At the SevenNet-l3i5 (machine-learned potential) level, the neutral Vac<sub>N</sub> defect (site 6 of 8) in ordered Sc<sub>0.125</sub>In<sub>0.125</sub>Al<sub>0.75</sub>N [P3m1] (64-atom cell, from the pure elements) shows a formation energy E<sub>f</sub> of 5.29 eV. According to DFT (LDA), a neutral O vacancy (next to 1 Mg and 3 Zn) in MgZnO2 [P-421m] (32-atom cell, from the pure elements) (remark: doubtful: it includes the strain energy of another functional's geometry) has a formation energy E<sub>f</sub> of 4.69 eV. According to DFT-r2SCAN, a neutral Mo vacancy (next to 6 Ge and 4 Si) in WMo2Ge3Si3 [Cm] (27-atom cell, from the pure elements) has a formation energy E<sub>f</sub> of 2.97 eV. According to DFT-HSE06, the neutral Li<sub>i</sub> defect in TaSi<sub>3</sub>C<sub>4</sub> [Amm2] (32-atom cell, from the pure elements) (remark: doubtful: it includes the strain energy of another functional's geometry) has a formation energy E<sub>f</sub> of 0.97 eV. According to DFT (LDA), the neutral S<sub>Se</sub> defect (next to 4 Zn) in ordered Cd<sub>0.4</sub>Zn<sub>0.6</sub>S<sub>0.4</sub>Se<sub>0.6</sub> [Imm2] (30-atom cell, from the pure elements) (remark: doubtful: it includes the strain energy of another functional's geometry) has a formation energy E<sub>f</sub> of -0.32 eV. At the OFR2 level, the neutral Vac<sub>Sc</sub> defect in Al<sub>2</sub>ScSi [I-4m2] (36-atom cell, from the pure elements) (remark: doubtful: it includes the strain energy of another functional's geometry) shows a formation energy E<sub>f</sub> of 2.06 eV. According to r2SCAN+rVV10, a neutral Al-on-Fe antisite (next to 1 Al, 9 Fe and 4 Ga) in Fe6Ga2Al [C2/m] (27-atom cell, from the pure elements) (remark: doubtful: it includes the strain energy of another functional's geometry) has a formation energy E<sub>f</sub> of 0.21 eV. At the r2SCAN+SOC level, the neutral Vac<sub>Pd</sub> defect (site 3 of 4) in Pd<sub>9</sub>Ti<sub>2</sub>Mg [P4/mmm] (48-atom cell, from the pure elements) (remark: doubtful: it includes the strain energy of another functional's geometry) shows a formation energy E<sub>f</sub> of 1.85 eV. According to DFT-HSE06, the neutral Vac<sub>O</sub> defect in PbB<sub>2</sub>ZrO<sub>6</sub> [R-3] (30-atom cell, from the pure elements) has a formation energy E<sub>f</sub> of 6.22 eV. According to r2SCAN+rVV10, the neutral Vac<sub>Zr</sub> defect in ZrFeF<sub>6</sub> [Fm-3m] (32-atom cell, from the pure elements) (remark: doubtful: the run may have ended in a false, metastable or unconverged electronic or spin state) has a formation energy E<sub>f</sub> of 10.41 eV. At the MACE-MPA-0+D3(BJ) (machine-learned potential) level, the neutral Li<sub>i</sub> defect in bismuth thiobromide [P2<sub>1</sub>/m] (24-atom cell, from the pure elements) shows a formation energy E<sub>f</sub> of -1.73 eV. At the DFT (LDA) level, the neutral Vac<sub>P</sub> defect (site 4 of 8) in ordered In<sub>0.75</sub>Ga<sub>0.125</sub>Al<sub>0.125</sub>P [R3m] (48-atom cell, from the pure elements) (remark: doubtful: it includes the strain energy of another functional's geometry) shows a formation energy E<sub>f</sub> of 3.75 eV.